According to DFT (LDA), an AbA AbA-stacked MoS2 bilayer at 0° twist (at -4% biaxial strain, sites lettered from the bottom, anions in capitals) (remark: not checked against measurements) has a ΔE_tot w.r.t. AbA BcB stacking of 57.26 meV per unit cell and a vertical separation between the closest atomic planes of neighboring layers of 3.673 Å.

According to DFT-HSE06, the divacancy in silicon (charge +1, spin 1/2, about C2h symmetry, nucleus: Si with 4 Si at 2.36 Å, 5.88 Å from the atom with the most spin, mean of 2 alike) (remark: the ground state is unsure; not the lowest state that a search found; the isotropic part lacks core polarization) has a ²⁹Si principal hyperfine coupling constant (smallest in magnitude) of -8.90 MHz, a median-magnitude eigenvalue of A(²⁹Si) of -9.70 MHz and a largest-magnitude principal value of the ²⁹Si hyperfine tensor of -12.1 MHz.

At the DFT-r2SCAN level, a freestanding 2.99 nm (111) film of aluminum (Fm-3m, #225) (13 atomic layers, 300 K, current along [10-1], by projection on atomic spheres) shows a fraction of the ballistic conductance carried by layer 1 from the top of 9.1 %, a fraction of the ballistic conductance carried by layer 2 from the top of 8.2 %, a fraction of the ballistic conductance carried by layer 3 from the top of 7.5 %, a fraction of the ballistic conductance carried by layer 4 from the top of 7.5 %, a fraction of the ballistic conductance carried by layer 5 from the top of 7.1 % and a fraction of the ballistic conductance carried by layer 6 from the top of 7.2 %.

According to r2SCAN ΔSCF on r2SCAN+rVV10 geometries, an N atom (in C12H29N3Ta; bonded to 2 C and Ta) of reacted Ta(NtBu)(NEt2)3 (split into C12H29N3Ta (on Si and Ti) and C4H10N (on Si and Ti)) on bare TiSi2 (001) substrate (C54 phase) (coverage 0.64 per nm²) (remark: not checked against measurements; the thin slab distorts; the surface is metastable, as it has a lower form; other products may be lower) has a core-level N 1s binding-energy shift (relative to N bonded to 2 C and Ta in gaseous Ta(NtBu)(NEt2)3, after adding the adsorbate-free surface's work function) of -0.98 eV, an initial-state part of the N 1s shift (relative to N bonded to 2 C and Ta in gaseous Ta(NtBu)(NEt2)3, after adding the adsorbate-free surface's work function) of 0.72 eV and a final-state (screening) part of the N 1s shift (relative to N bonded to 2 C and Ta in gaseous Ta(NtBu)(NEt2)3, after adding the adsorbate-free surface's work function) of -1.70 eV.

According to LC-ωPBE-D3(BJ)/SMD//B3LYP-D4, the wet-etch step in which aqueous OH⁻ breaks the Si-O bond of the SiO2 cluster model Si(OH)3-OSiH3 (3 further explicit waters, etchant at 1 mol/L, associative path) (remark: this method missed its lab check; the change with temperature is unreliable) has a log10 k (Eyring, per bond, k in s⁻¹, 80 °C, 1 M etchant) of 3.8.

At the PBEsol on HSE06 geometries level, the nitrogen vacancy paired with an iron dopant on a gallium site in gallium(III) nitride (charge +3, spin 5/2, about C3v symmetry, nucleus: Ga with 4 N at 1.93 to 1.95 Å, 5.0 Å from the atom with the most spin, mean of 3 alike) shows a nuclear quadrupole coupling constant (NQCC) of gallium-69 of -7.73 MHz and an integrated spin magnetization in the atom's Voronoi volume of 0.001 electrons.

According to RPBE//rev-vdW-DF2, the reaction P2* → 2 P* on Al-terminated Al3Ta(110) (remark: the barrier may be too low, as DFT didn't follow the whole path) has an ETS − EIS, with the adsorbed reactant as initial state of 1.23 eV.

According to RPBE on r2SCAN geometries, Sn migration by the vacancy mechanism in TiAlN2 (I41/amd) (an ordered alloy, on N's site, paired with a vacancy of N) (remark: the same calculation in r2SCAN missed its lab check) has a Q at fixed vacancy concentration of 1.87 eV.

According to DFT-r2SCAN, a hydrogen interstitial paired with the oxygen vacancy in m-hafnium dioxide (charge +1, on the O site with 3 Hf at 2.04 to 2.14 Å, atom: O with 4 Hf at 2.13 to 2.30 Å, 2.4 Å from the defect) (remark: the H fills the vacancy) has a net Bader charge on O in the ground state of -1.36 e and a shift in the QTAIM atomic charge of O from its value in the defect-free crystal of -0.01 e.

According to DFT-PBEsol, Sb on B's site in cubic BAs (F-43m) (charge +1, 1 unpaired electron) (remark: from a small supercell, whose images affect the defect strongly) has a Sb-As bond length (3 nearest As atoms) of 2.49 Å, a k_stretch(Sb–As) for the 3 nearest As atoms of 11.0 eV/Å², a separation between antimony and its 4th closest neighboring arsenic atom of 2.49 Å and a spring constant along the line from antimony to the 4th closest arsenic atom of 12.0 eV/Å².

At the DFT-r2SCAN level, a Ga atom (bonded to 4 O; 2.95 Å from the defect) at interstitial H (charge -1; as a hydroxyl; nearest metals Ga at 2.4 Å, Zn at 2.7 Å, In at 2.7 Å, In at 2.9 Å and Ga at 2.9 Å) in amorphous InGaZnO4 of low density (4.75 g/cm³) (remark: such values missed their lab check; a learned potential made the glass; it may ionize in a larger cell; metals trap two of the electrons, and in HSE06 such forms are almost never as stable as charge +1) shows a C_Q(⁷¹Ga) of 20.0 MHz and an EFG asymmetry parameter η of 0.66.

At the DFT-HSE06 level, Na on Cd's site in wurtzite CdSe (P63mc) (remark: a charge may not be stable; not checked against measurements) shows a maximum stable charge state of 1 e.

At the RPBE//rev-vdW-DF2 level, the AlI/Cu(111) adsorption system (remark: the same calculation in rev-vdW-DF2 missed its lab check on binding energies) shows a harmonic-oscillator adsorption free energy at 10 Pa, 200 °C of -0.59 eV, a harmonic-oscillator adsorption free energy at 10 Pa, 300 °C of -0.35 eV and a harmonic-oscillator adsorption free energy at 10 Pa, 400 °C of -0.11 eV.

According to HISS, Si dangling bond back-bonded to two Si and one O near the SiO2/Si(001) interface (1.2 Å into the Si from interface 1, total charge 0, reaction: Si• + NH3 → Si-NH2 + H) (remark: one path at one site in one model; the released atom ends up bonded, not free; an end point may not be fully relaxed; more than one step, with one saddle converged; the path dips below its end; not checked against measurements) has an energy of the transition state relative to the final state of 0.58 eV.

According to DFT-r2SCAN, Mo_Al-V_Al pair in Al5Mo (R-3c, #167) (remark: not checked against measurements) has a saddle-point volume minus initial-state volume for a jump along c of 0.5 Å³, a ν* (Vineyard), ∥ c of 12 THz and a modulus of the saddle-point imaginary phonon frequency for c-axis migration of 2.1 THz.

At the PBEsol ΔSCF on r2SCAN+rVV10 geometries level, a Hf atom (in C8H20HfN2; bonded to 2 N, and to 2 O of the surface) of the adsorbed product of the step O-H* + O-Hf(NEt2)3* → (O)2Hf(NEt2)2* + HNEt2 (earlier: Hf(NEt2)4 binds at O-H and loses NEt2 as HNEt2) on a-SiO2 (4.1 OH/nm²) (coverage 0.69 per nm²) (remark: not checked against measurements; one small patch, and a learned potential made the glass; the surface is metastable, as it has a lower form; the product may have lower forms; less sure for a transition metal in a compound) shows a core-level Hf 4f7/2 binding-energy shift (relative to Hf bonded to 4 N in gaseous Hf(NEt2)4) of 0.93 eV.